{"formula": "rhombohedral Mg₄Se₃Te", "sg": "R3m", "xc": "DFT (r2SCAN)", "lowest zone-center optical phonon frequency (negative if imaginary) [cm^-1]": 35.95}
{"formula": "tetragonal CuMnAs", "sg": "P4/nmm", "xc": "DFT-PBEsol", "remark": "not the ground state", "lowest zone-center optical phonon frequency (negative if imaginary) [cm^-1]": 60.93}
{"formula": "trigonal SrCoO₆I", "sg": "P312", "xc": "BLYP", "lowest zone-center optical phonon frequency (negative if imaginary) [cm^-1]": 118.8}
{"formula": "tetragonal Cu₂InGaTe₄", "sg": "I-42m", "case": "+1% biaxial strain in the (001) plane", "xc": "DFT-PBEsol", "lowest zone-center optical phonon frequency (negative if imaginary) [cm^-1]": 48.56}
{"formula": "triclinic CsSnGaF₆", "sg": "P1", "case": "-1.2% uniaxial strain along [001]", "xc": "DFT-PBEsol", "lowest zone-center optical phonon frequency (negative if imaginary) [cm^-1]": 45.15}
{"formula": "CuAl", "sg": "P6/mmm", "xc": "DFT (r2SCAN)", "lowest zone-center optical phonon frequency (negative if imaginary) [cm^-1]": 79.49}
{"formula": "NiCu2Al", "sg": "F-43m", "xc": "DFT-PBEsol", "lowest zone-center optical phonon frequency (negative if imaginary) [cm^-1]": 174.5}
{"formula": "monoclinic PdAu₂", "sg": "C2/m", "xc": "DFT (r2SCAN)", "lowest zone-center optical phonon frequency (negative if imaginary) [cm^-1]": 76.79}
{"formula": "tetragonal Li₂AlF₅", "sg": "P4/mmm", "xc": "PET-MAD-S 1.6+D3(BJ) (machine-learned potential)", "lowest zone-center optical phonon frequency (negative if imaginary) [cm^-1]": -266.4}
{"formula": "rhombohedral NiZrO₃", "sg": "R-3", "xc": "DFT (r2SCAN)", "lowest zone-center optical phonon frequency (negative if imaginary) [cm^-1]": 169.1}
{"formula": "orthorhombic AuSnSb", "sg": "Pmn2₁", "xc": "DFT-PBEsol", "lowest zone-center optical phonon frequency (negative if imaginary) [cm^-1]": 44.27, "dimensionless electron–phonon coupling λel-ph": 0.428, "electron MFP at 300 K [nm]": 8.765}
{"formula": "monoclinic Sn₅GeSi₃C", "sg": "Cm", "case": "-4.5% biaxial strain in the (001) plane, other dimensions held", "xc": "DFT-PBEsol", "lowest zone-center optical phonon frequency (negative if imaginary) [cm^-1]": 35.53}